Calculated properties

| Formula | Symmetry | System | Method | Remark | Result |
|---|---|---|---|---|---|
| gaseous SiH3(OiPr) | - | name: isopropoxysilane | binary-encounter-Bethe (BEB) theory on G0W0 levels//ωB97X-D3(BJ) | this method missed its lab check | peak electron-impact TICS 14.5 Å² |
| amorphous In-Zn oxide (In:Zn = 1:3) | - | O atom (bonded to 1 In and 3 Zn; 3.93 Å from the defect) at an O vacancy (charge +2; the missing O was bonded to 4 Zn; nearest metals Zn at 1.9 Å, Zn at 2.1 Å, Zn at 2.4 Å, Zn at 2.9 Å and Zn at 2.9 Å) | LAK on r2SCAN geometries | such values missed their lab check; a learned potential made the glass | ¹⁷O quadrupolar coupling constant C_Q -1.36 MHz |
| CH-covered Ir(100) | - | 1.19 nm² cell | RPBE//rev-vdW-DF2 | - | E_f per adsorbate at 10.1 nm⁻² (average, referenced to CH4(g) and H2(g)) 1.13 eV; E_f per adsorbate at 11.8 nm⁻² (average, referenced to CH4(g) and H2(g)) 1.32 eV; E_f per adsorbate at 13.4 nm⁻² (average, referenced to CH4(g) and H2(g)) 1.50 eV |
| amorphous InGaZnO_x (In/Ga/Zn molar ratio 3/1/2) | - | O atom (of those within 4 Å) whose 1s level changes most at an O vacancy (charge +2) | LAK with a full core hole on r2SCAN geometries | such values missed their lab check; a learned potential made the glass; some sites aren't minima in HSE06; some sites include a lasting rearrangement of the glass | defect-induced shift of the O K-edge XAS onset for the same atom (highest of 29 sites) 0.58 eV; spread (1 s.d.) of the X-ray absorption onset shift at the oxygen K edge among 29 sites 0.45 eV; per-atom defect-induced shift of the O K-edge onset, averaged over the 6 O sites coordinated by 2 In, 1 Ga and 1 Zn -0.15 eV; chemical shift of the O K-edge NEXAFS onset from the same atom's defect-free value, mean across the 5 sites with 2 In and 2 Zn in the first coordination shell -0.16 eV; site-matched ΔE0 of the O K edge onset relative to the pristine host, averaged over 3 sites bonded to 3 In -0.37 eV; per-atom defect-induced shift of the O K-edge onset, averaged over the 3 O sites coordinated by 1 In, 1 Ga and 1 Zn -0.38 eV |
| ordered AlSb0.75As0.25 | P-43m | Ti on the Al site (Ti(Al)), an ordered alloy | r2SCAN+rVV10 | - | net atomic charge of Ti from Bader analysis, defect charge state +1 1.43 e; net atomic charge of Ti from Bader analysis, defect charge state 0 1.36 e; net atomic charge of Ti from Bader analysis, defect charge state -1 1.19 e |
| diffusion of the pair of substitutional S and a vacancy on Si sites along the coincidence interface of C54 TiSi2(001) with Ru(0001) | - | matched at 1:3 surface cells, rotated by 29.9°, Ru strained by 2% and 1.4%, with a the shortest axis and c the longest | DFT (r2SCAN) | this method missed its lab check; an idealized interface | point-defect segregation energy from bulk TiSi2 (negative if exothermic) -0.31 eV |
| ordered Mg0.75Cd0.25Te | P-43m | Zn on the Mg site (Zn(Mg)), an ordered alloy | hybrid DFT (HSE06) | - | only thermodynamically stable charge state 0.00 e |
| SiO2 on Si0.5Ge0.5(001) biaxially strained to the Si lattice constant | - | Si atom (bonded to 1 H at 1.48 Å, 2 O at 1.64 to 1.65 Å and 1 Si at 2.31 Å; bonded to the added H; 0.2 Å into the Si0.5Ge0.5 from the interface) at interstitial H (charge 0; spin moment 1 μB; 0.6 Å into the amorphous SiO2 from the interface) in a stack | HSE06 ΔSCF | atoms' shifts narrowly missed their lab check; one small model of the interface; the alloy is an ordered stand-in; the mean of any spin-split line; includes a wider rearrangement of the stack; the frozen core made Si's shifts 12% too large in test molecules | Si 2p core-level shift relative to the same atom in the defect-free structure -0.25 eV |